Calculated properties

With HSE06 on r²SCAN geometries, we obtain for a Ga atom (bonded to 4 O; 3.71 Å from the defect) at interstitial H (charge -1; as H on metal; nearest metals Ga at 1.7 Å, Zn at 1.8 Å, Ga at 2.5 Å, In at 2.9 Å and In at 3.2 Å) in amorphous InGaZnO4 (cooled at 3 K/ps) (remark: such values missed their lab check; a learned potential made the glass; usually not the lowest form at this charge; the sign means little, as η is near 1) a NQCC C_Q for Ga-71 of 13.7 MHz.